DFT results

Q: What does MS2 give for the (11-20) surface of NbS (P-6m2) (9.8 Å film)?
A: The density of electronic states g(E) within roughly 0.2 eV on either side of the Fermi level is 0.686 states/eV per atom.

Task: estimate the r²SCAN result for tetragonal niobium oxide arsenate (NbAsO5) (P4/nmm) (remark: doubtful: it includes the strain energy of another functional's geometry).
Answer: enthalpy of formation -2.04 eV/atom

Task: estimate the PBE+D3(BJ) result for 3R-MoSSe.
Answer: length of lattice vector a 3.216 Å, lattice parameter c 18.41 Å, ρ_calc 6.253 g/cm³, avg. NN distance rNN 2.444 Å and mean interlayer distance 6.135 Å

Q: What does vdW-DF give for Li4GeS4 (Cmcm)?
A: The effective mass of electrons is 0.72 m_e.

Task: estimate the LDA result for α-titanium (P63/mmc).
Answer: density of electronic states g(E) within roughly 0.2 eV on either side of the Fermi level 1.067 states/eV per atom and avg. Fermi velocity vF 2.546 10⁵ m/s

Q: What does PBE give for cubic tungsten(VI) oxide (WO3) (Im-3)?
A: The computed widest DOS gap near the Fermi level EF is 0.625 eV and the computed electronic gap between occupied and empty levels is 0.625 eV.
When WO3 (P21/c) is measured, the band gap is 2.75 eV.

Task: estimate the HSE06@PBE result for rhombohedral PbSnO2(11-20) (R3m) (film thickness 5.7 Å).
Answer: computed smallest direct gap 1.899 eV

Q: What does PBE give for delta-tungsten mononitride(11-20) (P-6m2) (film thickness 7.1 Å)?
A: The work function is 4.53 eV.
In the lab, WN (phase not stated) shows a work function of 5 eV.

Q: What does LDA give for hexagonal SrPtAs (P63/mmc)?
A: The enthalpy of formation is -1.02 eV/atom.

Q: What does PBEsol give for Heusler TiAlRu2 (Fm-3m)?
A: The length of lattice vector a is 6.024 Å, the ρ_calc is 8.417 g/cm³, the avg. NN distance rNN is 2.608 Å and the smallest interatomic separation is 2.608 Å.

Task: estimate the PBE result for tetragonal ordered Ge0.5Si0.5O2(001) (P-421m) (film thickness 16.7 Å) (remark: doubtful: it includes the strain energy of another functional's geometry).
Answer: surface energy σ 2.27 J/m^2

Q: What does PBE give for a neutral Ge-on-Te antisite (site 2 of 2) in Cu2CdGeTe4 (C2) (under +0.75% of biaxial strain in the (110) plane, 32-atom cell)?
A: The average outward movement of the atoms coordinating the defect site is -0.170 Å and the largest displacement of a host atom is 0.300 Å.